Computed values

1. Ta6W5Al (C2/m), neutral vacant Ta site (VTa) (next to 2 Al, 6 Ta and 6 W), 24-atom cell, from the pure elements: DFT (PBEsol) defect formation energy 4.05 eV
2. ordered Mg0.5Zn0.5S (Pnma), (010) surface plane, 7.3 Å film: DFT (PBEsol) (remark: doubtful: the cells may differ in a second way, such as a distortion that only some of them made, so their differences needn't come from the stated change) ionization energy 6.17 eV
3. Ru2RhAl3 (P-3m1), neutral Ru vacancy, 36-atom cell: DFT (r2SCAN) mean outward shift of the defect site's first shell of neighbours 0.018 Å, largest shift of a host atom 0.045 Å
4. Bi2STeI2 (Pm): rVV10 energy of formation -0.57 eV/atom
5. Sc3Au2Al3Zn (Cm): hybrid DFT (HSE06) (remark: doubtful: it includes the strain energy of another functional's geometry) energy of formation -0.67 eV/atom
6. HgSbTeI (Cm), (010) surface plane, 6.4 Å film: DFT (PBEsol) surface energy 0.39 J/m2
7. ZrPdAg (P6_3/mmc), (10-10) surface plane, 12.3 Å film: SCAN+rVV10 work function 3.43 eV
8. YScAl2N4 (R3m): DFT (r2SCAN) energy of formation -1.55 eV/atom
9. Fe3Pt4Ni5 (P-4m2), neutral vacant Pt site (VPt) (next to 4 Fe and 8 Ni), 48-atom cell, from the pure elements: DFT (r2SCAN) defect formation energy 2.42 eV
10. NbIr3 (P63/mmc): AM05 energy of formation -0.60 eV/atom
11. HfPd (Cmcm), Pt at the Pd position (PtPd), 1 in 12: hybrid DFT (HSE06) substitution energy -1.06 eV
12. Mg2Zn3Ga4 (Fmmm), In substituting for Ga, 1 in 16: hybrid DFT (HSE06) density of states within about 0.4 eV of the Fermi level 0.312 states/eV per atom
13. La2PtAs2 (P63/mmc), Bi substituting for As (6-fold site), 1 in 12: PET-OMAD-S (machine-learned potential) substitution energy 0.97 eV
14. silver antimony ditelluride (AgSbTe2) (C2/m), (010) surface plane, 8.6 Å film: hybrid DFT (HSE06) electron affinity 4.01 eV
15. Pd6Ag5Bi (Cmmm), (010) surface plane, 18.7 Å film: hybrid DFT (HSE06) (remark: doubtful: it includes the strain energy of another functional's geometry) surface energy 1.05 J/m2
16. copper sesquioxide (Cu2O3) (Cmmm): hybrid DFT (HSE06) largest spin moment on one atom 1.009 μB
17. RhCu3Al6 (P3m1), (11-20) surface plane, 4.1 Å film: hybrid DFT (HSE06) (remark: doubtful: it includes the strain energy of another functional's geometry) surface energy 1.39 J/m2
18. VSnS2Se2 (Pm), P at the Se position (P_Se) (site 1 of 4), 25% P: HSE03 net spin moment of the cell 3.113 μB, largest spin moment on one atom 1.813 μB
19. La2Rh3Co2B4 (Fmmm), neutral vacant La site (VLa), 33-atom cell: DFT (r2SCAN) density of states within about 0.4 eV of the Fermi level 0.288 states/eV per atom
20. BeZnS2 (Pmn2_1), (010) surface plane, 21.7 Å film: HLE17 electron affinity 3.33 eV
21. CoNi2Ga6 (P-3m1): r2SCAN+rVV10 density of states within about 0.4 eV of the Fermi level 0.482 states/eV per atom
22. RuCo7Ni4 (P3m1), Ag substituting for Ni (site 4 of 4), 25% Ag: DFT-LDA density of states within about 0.4 eV of the Fermi level 1.107 states/eV per atom, spin polarisation near the Fermi level -41.78 %, net spin moment of the cell 12.5 μB, largest spin moment on one atom 1.692 μB
23. CaSnN2 (I-42d), O at the N position (ON), 1 in 16: hybrid DFT (HSE06) (remark: doubtful: it includes the strain energy of another functional's geometry) substitution energy -1.79 eV
24. ordered Cs0.5K0.5AsF4 (C2): LMBJ mean electron mass 1.99 m_e